Calculated properties

| Formula | Space group | Method | Phonon contribution to the basal-plane electrical resistivity at 300 K [uOhm cm] | c-axis ρe-ph at 300 K [uOhm cm] | Total EPC strength λ | Conduction-electron mean free path at 300 K [nm] |
|---|---|---|---|---|---|---|
| tetragonal Ir2YGeP | I4mm | DFT-r2SCAN | 38.46 | 15.16 | 0.438 | 7.699 |
| tetragonal Co2CaSiGe | I4mm | DFT-r2SCAN | 15.86 | 8.915 | 0.173 | 14.27 |